First-principles data

crystal, space group, case, expt., functional, remark, result
HfSn3Se8, I-42m, -, -, SevenNet-l3i5 (machine-learned potential), -, lowest optical phonon at the zone centre (negative if imaginary) -35.30 cm⁻¹
rock-salt LiCl, Fm-3m, +2.4% isotropic strain within the (110) plane, -, PBE+D2, -, mean electron mass 0.47 m_e
ordered Cs0.5K0.5Br, P-3m1, -, -, PBE, -, volume 44 Å³/atom
EuPbS2, R-3m, -, -, PBE, -, lattice constant a 4.213 Å; lattice constant c 20.67 Å; density 6.636 g/cm³; mean distance to the nearest neighbour 2.957 Å; shortest distance from Eu to its first shell of neighbours 2.932 Å; longest distance from Eu to its first shell of neighbours 2.932 Å
Al2SiO5, Cmcm, -, "Al2SiO5 (andalusite, Pnnm): density 3.2 g/cm³ (293 K)", PBEsol, -, density 3.616 g/cm³; mean distance to the nearest neighbour 1.783 Å; lattice constant a 3.550 Å; lattice constant b 9.214 Å; lattice constant c 9.099 Å; shortest distance from Al to another atom 1.815 Å
MoNbTi2C4, P2/m, lattice parameters set to Ti2HfMoC4 values, -, LAK, -, density of states within about 0.2 eV of the Fermi level 0.368 states/eV per atom
alpha-Hf, -, uniaxial [11-20] strain of +1%, -, r2SCAN, -, mean transverse strain -0.276 %
LiBiO3, R-3, on the lattice of LiNbO3, -, PBEsol, -, mean electron mass 0.37 m_e
ordered SnW0.5Mo0.5S4, Pmm2, -, -, rVV10, -, lattice constant a 3.430 Å; lattice constant b 11.73 Å; lattice constant c 6.469 Å; density 4.934 g/cm³; mean distance to the nearest neighbour 2.476 Å; shortest distance from Sn to its first shell of neighbours 2.695 Å
AlLaO3, I4/mcm, -, "AlLaO3 (perovskite, R-3c): formation enthalpy -1801.6 kJ/mol (298 K)", r2SCAN, doubtful: it includes the strain energy of another functional's geometry, energy of formation -3.7 eV/atom
GaIn2PAs2, Cm, -, -, PBE, doubtful: it includes the strain energy of another functional's geometry, energy of formation -0.3 eV/atom
MnCuSrAs2, I-4m2, -, -, SevenNet-0 (machine-learned potential), -, energy of formation -0.6 eV/atom
Sb2O, Cmce, pressurized to 6 GPa, -, PBEsol, -, volume 20 Å³/atom
Zn4CuMn3, Im-3m, -3% isotropic strain within the (111) plane, -, LDA, -, density of states within about 0.4 eV of the Fermi level 0.597 states/eV per atom; largest spin moment on one atom 2.961 μB
TiVS4, P-3m1, -, -, PBE+D3(BJ), -, lowest optical phonon at the zone centre (negative if imaginary) 50.05 cm⁻¹
NbCrTe2O10, P4, -, -, PBEsol, -, volume 13 Å³/atom